Calculated properties

Q: What does v2-sregTM give for Ga2Mg5Bi (I4/mmm) (+1.6% biaxial strain in the (001) plane)?
A: The N(E) within ~0.2 eV of E$_F$ is 0.406 states/eV per atom.

Task: estimate the DFT (LDA) result for orthorhombic CrMn$_3$Ni$_2$ (Amm2).
Answer: N(E) within ~0.2 eV of E$_F$ 1.315 states/eV per atom

Task: estimate the LAK result for Ru2NiAl3 (P4/mmm) (-1.6% uniaxial strain along [001]).
Answer: N(E) within ~0.2 eV of E$_F$ 0.530 states/eV per atom

Task: estimate the DFT-r2SCAN result for tetragonal Bi$_5$InSr$_2$ (I4/mmm) (initial space group I4/mmm).
Answer: N(E) within ~0.2 eV of E$_F$ 0.549 states/eV per atom

Q: What does WC give for Ta2Ti2BiSb (I4mm)?
A: The N(E) within ~0.2 eV of E$_F$ is 0.622 states/eV per atom.

Q: What does DFT-PBEsol give for hexagonal GeLaZn (P6$_3$/mmc)?
A: The N(E) within ~0.2 eV of E$_F$ is 0.733 states/eV per atom, the VRH shear modulus G is 57.75 GPa, the Young's modulus E in the Hill approximation is 139.5 GPa, the elastic stiffness coefficient c$_{11}$ is 173.9 GPa, the elastic stiffness coefficient c$_{12}$ is 44.60 GPa and the elastic stiffness coefficient c$_{13}$ is 44.68 GPa.

Q: What does HISS give for orthorhombic CoFe$_2$Ni$_4$ (Imm2)?
A: The N(E) within ~0.2 eV of E$_F$ is 0.302 states/eV per atom, the spin polarization around the Fermi energy is -40.65 % and the maximum site-projected spin moment is 3.298 μ_B.

Task: estimate the AM05 result for tetragonal AuV (P4/mmm) (+3% [001] uniaxial strain, lateral dimensions fixed).
Answer: N(E) within ~0.2 eV of E$_F$ 1.296 states/eV per atom and Fermi velocity averaged over the Fermi surface 3.367 10⁵ m/s